DFT results

formula	symmetry	functional	result
C40 niobium disilicide	-	optB86b-vdW	total magnetic moment per atom 0.00 μ_B/atom
LiV3O8	P21/m	PBE+U	lattice parameter along the a axis 6.866 angstrom; unit-cell parameter b 3.588 angstrom; lattice parameter c 11.909 angstrom; lattice parameter β 104.90 degrees